DFT results

bare (100)-oriented germanium surface with asymmetric dimers in a primitive (2×2) pattern, surface Ge atom (bonded to 3 Ge, and to Mg of the adsorbate; 0.3 Å below the adsorbate-free surface's top heavy atom) beside intact adsorbed MgCp2, θ = 0.78 nm⁻² | r2SCAN on r2SCAN+rVV10 geometries (remark: partly dissociated, with a bond stretched by over 18%) | net Bader charge of the germanium atom in the ground state: -0.37 e | atoms-in-molecules (AIM) charge on Ge with the core vacancy present and its charge counted: -0.60 e